Crystal & Theory & Remark & Highest optical phonon frequency at Γ [cm-1] \\
\hline
fluorite-type AuIn$_2$ & GGA-PBE & without LO-TO splitting & 107 \\